Simulation summary

When one N2 molecule in glassy CaMgSi<sub>2</sub>O<sub>6</sub> is calculated with r2SCAN+rVV10 (remark: not checked against measurements; a learned potential made the glass), the E(host + gas) − E(host) − E(free gas) at the most stable site (median of 5 cells) is 0.49 eV and the incorporation energy with zero-point correction at the most stable site (from the free gas, negative if exothermic, median over 5 cells) is 0.56 eV.